Simulation summary

V2WSe4Te2 [P3m1], ferromagnetic order by MVS => net magnetic moment μ 0.22 Bohr magnetons per atom
AuFe [R-3m] by rSCAN => net magnetic moment μ 1.53 Bohr magnetons per atom
rutile-type CuF2 [P42/mnm] by DFT-PBEsol (remark: not the ground state) => net magnetic moment μ 0.00 Bohr magnetons per atom
Rh2MnIn [P4/mmm] by WC => net magnetic moment μ 1.06 Bohr magnetons per atom
Ce2CuO4 [I4/mmm] by DFT (LDA) => net magnetic moment μ 0.18 Bohr magnetons per atom
InCr4Te8 [F-43m], noncollinear tetrahedral spin configuration by WC => net magnetic moment μ 0.00 Bohr magnetons per atom
Ti2VSi2C5 [P3m1], constrained to the NbTi2Si2C5 lattice by AM05 => net magnetic moment μ 0.04 Bohr magnetons per atom
B2 MnNi by WC => net magnetic moment μ 2.14 Bohr magnetons per atom
Co12MoTaTi2 [Fmm2], external pressure of 2.5 GPa by BEEF-vdW => net magnetic moment μ 0.49 Bohr magnetons per atom
FeCo2B2 [P4/mbm] by OFR2 => net magnetic moment μ 0.64 Bohr magnetons per atom
Fe4MnTi [F-43m] by WC => net magnetic moment μ 1.69 Bohr magnetons per atom
NaMnAs [P4/nmm] by HSE06+D3(BJ) (remark: not the ground state) => net magnetic moment μ 1.36 Bohr magnetons per atom
UGeSe [I4/mmm] by DFT-r2SCAN => net magnetic moment μ 0.76 Bohr magnetons per atom
alpha-oxygen (O), external pressure of 1.5 GPa by PBEsol+SOC => net magnetic moment μ 1.00 Bohr magnetons per atom
NiGeF4 [C2/c], external pressure of 3 GPa by BEEF-vdW => net magnetic moment μ 0.33 Bohr magnetons per atom
cubic perovskite VSrO3, [110]–[001] shear strain: +6.75% by vdW-DF2 => net magnetic moment μ 0.16 Bohr magnetons per atom
cubic Laves phase Ir2U by r2SCAN+SOC => net magnetic moment μ 0.53 Bohr magnetons per atom
OsNa2Cl6 [R-3] by rVV10 => net magnetic moment μ 0.22 Bohr magnetons per atom
FeHf2N [P63/mmc] by DFT-PBEsol => net magnetic moment μ 0.17 Bohr magnetons per atom
Ti5Co4Nb [P4/mmm], constrained to the NbCo4Al5 lattice by DFT-PBEsol => net magnetic moment μ 0.13 Bohr magnetons per atom
Fe2ReSi3 [Cmmm] by DFT (LDA) => net magnetic moment μ 0.49 Bohr magnetons per atom
TiTe5 [Cmmm] by AM05 => net magnetic moment μ 0.14 Bohr magnetons per atom
RhSeSO8 [Cm] by r2SCAN0 => net magnetic moment μ 0.09 Bohr magnetons per atom
TiCsSe2 [C2/c], (100)-plane biaxial strain: -3% by MGGAC => net magnetic moment μ 0.25 Bohr magnetons per atom